DFT results

MgVO3 in Cmcm, no. 63 by r2SCAN+DMFT at 600 K with no U on the anions → share of incident solar energy absorbed by a 200 nm thin film in DMFT 25.5 %